Computed values

According to HSE06, Ruddlesden–Popper Nd2O5S2Ti2 has an undoped electrical conductivity over relaxation time at 900 K of 4.1e-05 ×10¹⁸ per Ω m s.
According to r2SCAN with spin–orbit coupling, conduction electrons in monoclinic BaGeS2 (#14) has a (S²σ/τ)_max at T = 300 K of 15 ×10¹⁰ W/(m K² s), a (S²σ/τ)_max at T = 600 K of 35 ×10¹⁰ W/(m K² s) and a (S²σ/τ)_max at T = 900 K of 50 ×10¹⁰ W/(m K² s).